Calculated properties

Compound & Space group & System & Functional & Remark & Result & observed \\
\hline
Mn2ZnGa & P4/mmm & Sn substituting for Ga, 1 in 8 & DFT-PBEsol & - & substitution energy 0.7 eV & - \\
Cr$_2$Tl$_4$F$_2$I$_5$Cl & C2/m, no. 12 & - & DFT-r2SCAN & - & average Cl nearest-neighbor distance 2.792 Å; average I nearest-neighbor distance 2.917 Å & - \\
Ba$_5$SSe$_4$ & Immm, no. 71 & - & DFT-HSE06 & - & average volume per atom 36 Å^3/atom & - \\
LuSbI$_6$ & C2, no. 5 & point defect Se$_\text{I}$ (site 3 of 3), 1 in 24 & rVV10 & - & substitution energy 1.8 eV & - \\
Au$_4$ScCa & P4/mmm, no. 123 & point defect Pt$_\text{Au}$ (next to 5 Au, 4 Ca and 1 Sc), 1 in 16 & DFT-PBEsol & - & DOS within ~0.4 eV of E$_F$ 0.455 states/eV per atom & - \\
GaW$_3$ & Pm-3n, no. 223 & - & DFT-r2SCAN & - & a 4.972 Å & - \\
V$_5$Si & Cmmm, no. 65 & (010) face, 18.3 Å film & DFT-r2SCAN & - & nearest-neighbor distance averaged over all atoms 2.522 Å; distance between the top and bottom atomic planes of the slab 16.26 Å; shortest interatomic distance d$_{min}$ 2.430 Å & - \\
BaSr2V3O9 & P-3m1 & - & r²SCAN+D3(BJ) & doubtful: it includes the strain energy of another functional's geometry & ΔH$_f$ -3.0 eV atom⁻¹ & - \\
Ru$_2$NbTi & P4/mmm, no. 123 & - & GAM & - & DOS within ~0.2 eV of E$_F$ 0.834 states/eV per atom & - \\
L12 Pt3In & Pm-3m & - & DFT-HSE06 & - & DOS within ~0.4 eV of E$_F$ 0.576 states/eV per atom & - \\
Al$_5$Pt$_4$Rh & P4/m, no. 83 & point defect V$_\text{Al}^{0}$ (8-fold site), 30-atom cell, from the pure elements & r²SCAN+SOC & doubtful: it includes the strain energy of another functional's geometry & E$_{form}$ 1.4 eV & - \\
Sc$_2$TeSe & P-6m2, no. 187 & point defect He$_\text{i}^{0}$, 36-atom cell & MS0 & - & DOS within ~0.4 eV of E$_F$ 0.634 states/eV per atom & - \\
SnS & I4/m & (110) surface, 11.8 Å film & DFT-HSE06 & - & electron affinity (EA) 3.7 eV & SnS (Pnma): electron affinity 3.65 eV (single crystal, 300 K, XPS and IPES) \\
Fe3Al & Fm-3m & Mn substituting for Al, 1 in 8 & DFT-PBEsol & - & DOS within ~0.4 eV of E$_F$ 1.100 states/eV per atom; spin polarization around the Fermi energy -3.13 %; total magnetic moment per cell 45.48 μB; largest local spin magnetic moment μ$_{spin}$ 2.442 μB & - \\
PdLaGeN & P4/nmm, no. 129 & (100) face, 3.9 Å film & DFT-r2SCAN & - & vacuum work function 2.8 eV & - \\
PtLaSbO$_6$ & P312, no. 149 & point defect Sb$_\text{i}^{0}$, 54-atom cell, from the pure elements & DFT-r2SCAN & - & E$_{form}$ 2.7 eV & - \\
Sn$_3$Au$_8$Ca$_3$ & P-1, no. 2 & point defect V$_\text{Ca}^{0}$ (next to 11 Au and 5 Sn), 28-atom cell & DFT-r2SCAN & - & DOS within ~0.4 eV of E$_F$ 0.370 states/eV per atom & - \\
MnAuCuAl & F-43m & (110) surface, 8.6 Å film & TASK & - & vacuum work function 4.3 eV & - \\
Ni$_2$SrSi$_2$N & I4/mmm, no. 139 & point defect La$_\text{Sr}$, 1 in 5 & DFT-r2SCAN & - & substitution energy -0.9 eV & - \\
ZnAu$_{11}$Ba & P-1, no. 2 & - & DFT-r2SCAN & - & DOS within ~0.4 eV of E$_F$ 0.268 states/eV per atom & - \\
CuPtZr$_4$ & I422, no. 97 & (100) face, 6.6 Å film & r²SCAN+SOC & - & DOS within ~0.2 eV of E$_F$ 1.123 states/eV per atom & - \\
AgV$_4$Te$_8$ & F-43m, no. 216 & - & DFT-HSE06 & - & DOS within ~0.4 eV of E$_F$ 0.249 states/eV per atom; spin polarization around the Fermi energy -19.19 %; largest local spin magnetic moment μ$_{spin}$ 2.048 μB & - \\
AuRbSeS$_2$ & C2/c, no. 15 & (100) face, 12.1 Å film & DFT-HSE06 & - & calculated VBM–CBM gap 2.6 eV & - \\
CmCl3 & P63/m & - & LDA (VWN) & - & largest local spin magnetic moment μ$_{spin}$ 6.770 μB & - \\